rhombohedral BaO$_3$Ti / DFT-LDA (remark: doubtful: it includes the strain energy of another functional's geometry) / total energy with respect to the Amm2 structure: -0.64 meV/atom